According to N12, Cu substituting for Zn (site 2 of 2) in Pd12Zn3Bi (P4/mmm) (1 in 6) has an average DOS within approximately ±0.4 eV of the Fermi level of 0.785 states/eV per atom.

According to r2SCAN+D3(BJ), a 2D slab of InSe$_2$ (C2/m) (1 ML) has an electron affinity of 4.98 eV.

At the SCAN+rVV10 level, the (110) surface of LaCN2F (P21/m) (12.6 Å film) shows an electron affinity of 2.22 eV.

At the OFR2 level, the point defect $\mathrm{Sc_{Co}}$ in delafossite CoO$_2$Pd (R$\bar{3}$m) (substituted fraction x = 1/7) shows an average DOS within approximately ±0.4 eV of the Fermi level of 0.271 states/eV per atom.

According to HSE06, the point defect $\mathrm{Na_{Ca}}$ (site 2 of 3) in ordered Sr$_{0.375}$Ca$_{0.625}$ (Cmmm) (substituted fraction x = 1/20) (remark: doubtful: it includes the strain energy of another functional's geometry) has a substitution energy E$_{sub}$ of 0.19 eV.

At the HSE06 level, Pb substituting for Tl (6-fold site) in Nb2Tl5S4Br9 (C2/m) (1 in 10) shows a theoretical largest eigenvalue gap in the neighborhood of the Fermi level of 2.388 eV and a theoretical E$_{LUMO}$ − E$_{HOMO}$ of 0.000 eV.

According to SCAN, AuMg$_4$PdPt$_2$ (R$\bar{3}$m) has an average DOS within approximately ±0.4 eV of the Fermi level of 0.316 states/eV per atom.

At the PBEsol level, a film with its surfaces parallel to the (110) planes of CrGaIrRu (t ≈ 10 Å, outermost Cr atoms replaced with Mo) shows a workfunction of 4.82 eV.

At the PET-OMat-S (machine-learned potential) level, the (10-10) surface of TiNb2Zn6 (P6/mmm) (18.9 Å film) shows an E$_{surf}$ of 1.44 J m⁻².

According to LDA, TiSiSb (P4/nmm) has an average DOS within approximately ±0.2 eV of the Fermi level of 0.464 states/eV per atom.

According to PET-MAD-S 1.6 (machine-learned potential), the point defect $\mathrm{Ga_{Al}}$ in Al$_2$Sn$_4$Sr$_3$ (C2/m) (substituted fraction x = 1/6) has a substitution energy E$_{sub}$ of -0.14 eV.

According to r²SCAN, Si substituting for C (next to 6 Cr) in TaCrGaC (P-3m1) (1 in 8) (remark: doubtful: the cells may be in different spin or electronic states, so their differences needn't come from the stated change) has a lattice parameter a of 3.081 Å, a lattice constant c of 13.12 Å, an average distance from the dopant site to its 6 nearest neighbors of 2.284 Å and an atomic volume change ΔΩ/Ω$_0$ of 6.831 %.